Chevrel-phase Mo3Te4, neutral Mo monovacancy, molybdenum-rich environment by r²SCAN -> formation enthalpy 2.24 eV
τ7-Al3Fe2Si3, neutral Al monovacancy, Wyckoff 4e, x = 0.49, y = 0.05, z = 0.17, aluminum-rich growth conditions by r²SCAN (remark: ends as Si on Al's site beside a vacancy of Si) -> formation enthalpy 1.04 eV
Nb2ScO6 (P21/c), neutral Nb monovacancy, niobium-rich environment by r²SCAN -> formation enthalpy 2.27 eV
AlZn2CuSe4 (I-42m), neutral Cu monovacancy, copper-rich environment by r²SCAN -> formation enthalpy 0.53 eV
Ta3LaO9 (P21/m), neutral Ta monovacancy, tantalum-rich environment, lattice site 4f at (x, y, z) = (0.48, 0.01, 0.7) by r²SCAN -> formation enthalpy 14.85 eV
fergusonite TaYO4 (C2/c), neutral Y monovacancy, yttrium-rich environment by r²SCAN -> formation enthalpy 15.24 eV
Ag7Ca2 (Cmcm), neutral Ca monovacancy, calcium-rich environment by r²SCAN -> formation enthalpy 2.24 eV
perovskite HfSrS3, neutral Sr monovacancy, strontium-rich environment by r²SCAN -> formation enthalpy 7.77 eV
Ba3In2O6 (I4/mmm), neutral Ba vacancy, site 4e at 0 0 0.18, Ba-rich by r²SCAN -> formation enthalpy 7.99 eV
Zr3CN2 (Immm), neutral Zr monovacancy, Wyckoff position 2a at (0, 0, 0), Zr-rich limit by r²SCAN -> formation enthalpy 4.37 eV
MoO5P (P4/n), neutral O monovacancy, Wyckoff position 2c at (0.25, 0.25, 0.71), O-rich limit by r2SCAN+U+rVV10 -> formation enthalpy 3.39 eV
C2H6BaN8O4 (C2/c), neutral C monovacancy, carbon-rich environment by r2SCAN+rVV10 -> formation enthalpy 0.52 eV